[DFT-HSE06] BeHg₃Te₄ [I4̄2m]: mean atomic volume = 31.5 Å3/atom
[TM] IrCo₇ [Fm3̄m], nickel-on-cobalt substitution (next to 12 Co), 1 in 28: DOS within ~0.4 eV of E_F = 1.145 states/eV per atom, spin polarization P close to the Fermi level = -52.77 %, cell spin magnetic moment = 49.02 μ_B, max. atomic spin moment m_s = 1.870 μ_B
[DFT-HSE06] Rh₇Ni₂ [P3̄1m], (101̄0) slab, 7.9 Å film: calculated energy band gap = 0.00 eV
[HISS] ZrTeS₄, neutral tellurium vacancy in a sheet, 36-atom cell: calculated largest spacing between adjacent energy levels near the Fermi level = 1.563 eV, calculated highest occupied to lowest unoccupied eigenvalue gap = 0.105 eV